Calculated properties

Pt$_5$Sc$_2$Zn(100) in Pbam, #55 (thickness t = 8.3 Å) was studied in HSE06 hybrid DFT (remark: doubtful: it includes the strain energy of another functional's geometry), where its surface energy equals 2.1 J/m2.
Within PBEsol+D3(BJ), neutral hydrogen in an interstitial position ($\mathrm{H_{i}}$) in AlGa$_7$P$_8$ in Pm, #6 (32-atom cell, μ$_i$ = μ$_i$(pure element)) (remark: doubtful: it includes the strain energy of another functional's geometry) is found to have a defect formation energy of 1.8 eV.
Mo$_3$TaTi$_2$ in P4mm, #99 was studied in GGA-PBEsol (remark: without LO-TO splitting), where its top optical phonon equals 270 cm-1.
Li8SnGeO8 in Amm2 was studied in GGA-PBEsol, where its mean electronic relative permittivity equals 3.173 and its long-wavelength refractive index (mean over directions) equals 1.781.
A magnesium substitutional on nickel ($\mathrm{Mg_{Ni}}$) in LaNiO$_3$ in Imma, #74 (1 out of 8) was studied in r2SCAN meta-GGA, where its lattice constant a equals 5.397 Å, its lattice constant b equals 7.642 Å, its lattice constant c equals 5.487 Å, its mean distance from the doped site to its 6 nearest neighbours equals 2.016 Å and its change in volume per atom equals 0.439 %.
Within GGA-PBEsol, orthorhombic barium vanadium sulfide(010) (thickness t = 17.1 Å) is found to have a surface energy of 0.3 J/m2.
Within GGA-PBEsol, a strontium substitutional on calcium ($\mathrm{Sr_{Ca}}$) (4-fold site) in Ca$_4$N$_2$Pd in Cmcm, #63 (1 out of 16) is found to have a substitution energy of 0.2 eV.
An antimony substitutional on sulfur ($\mathrm{Sb_{S}}$) in Ga$_4$SSe$_2$Te in P3m1, #156 (1 out of 4) was studied in rev-vdW-DF2 (remark: doubtful: the moment doesn't fit the electron count, so bands are partly filled on this k-mesh), where its calculated gap between filled and empty levels equals 0.000 eV.